Calculated properties

crystal; space group; case; functional; remark; result
CuTa2Sb3; P-4m2; -; rev-vdW-DF2; -; calculated bandgap 0.00 eV
orthorhombic Sc3YGaN5; Imm2, orthorhombic; -; HSE06; -; average volume per atom 11.7 Å3/atom
tetragonal Cr7Ge; I4/mmm, tetragonal; -; PBEsol; doubtful; ΔH_f -0.01 eV per atom
PtAsS; P213; -; BEEF-vdW; -; average volume per atom 18.7 Å3/atom
rhombohedral SbGaSeTe2; R3m, rhombohedral; pressurized to 1 GPa; r2SCAN+D3(BJ); -; DOS within ~0.2 eV of E_F 0.120 states/eV per atom
Co6RhNi; Pmm2; -; MACE-MPA-0 (machine-learned potential); without LO-TO splitting; highest optical phonon frequency at Γ 281 cm-1
rhombohedral TiVMo2O6; R3, rhombohedral; -; r2SCAN-L; doubtful: the run may have ended in a false, metastable or unconverged electronic or spin state; "DOS within ~0.2 eV of E_F 0.431 states/eV per atom; electron spin polarization in an energy window around E_F -28.18 %; maximum local spin moment 1.561 μ_B"
trigonal Fe3Co2; P-3m1, trigonal; -; PBEsol+DMFT; -; "maximum long-time d-shell magnetic moment in the paramagnetic phase 2.352 μ_B; instantaneous d-shell moment (maximum over sites) 2.638 μ_B"
cubic CrRu3; Pm-3m, cubic; -; r²SCAN; -; average volume per atom 13.1 Å3/atom
orthorhombic MgFe2O3; Immm, orthorhombic; -; r²SCAN; -; ΔH_f -1.85 eV per atom
rhombohedral C3H12AlN; R3m, rhombohedral; pressurized to 2 GPa; rVV10; -; calculated bandgap 5.33 eV
Mg5CuNi2O8; P4/mmm; -; r²SCAN; doubtful; "DOS within ~0.4 eV of E_F 0.075 states/eV per atom; electron spin polarization in an energy window around E_F 72.04 %; Voigt–Reuss–Hill shear modulus 114.0 GPa; Young's modulus E in the Hill approximation 283.2 GPa; elastic constant C11 318.2 GPa; elastic constant C12 110.2 GPa"
monoclinic Hf2ZrVMn2Si4; Cm, monoclinic; +0.8% [010] uniaxial strain; PBEsol; -; "strain energy 0.470 meV atom⁻¹; applied uniaxial stress (σ > 0 for tension) 1.206 GPa"
triclinic C5H9NSe3S; P1, triclinic; -; PBEsol+D3(BJ); -; electron effective mass 1.19 m_0
rhombohedral Sc2SbS; R-3m, rhombohedral; constrained to the Sc2BiS lattice; PBEsol; -; "DOS within ~0.2 eV of E_F 0.495 states/eV per atom; avg. Fermi velocity v_F 4.586 10⁵ m/s"
tetragonal Ni8CuRhAl10; I4/mmm, tetragonal; -; r²SCAN; -; DOS within ~0.4 eV of E_F 0.411 states/eV per atom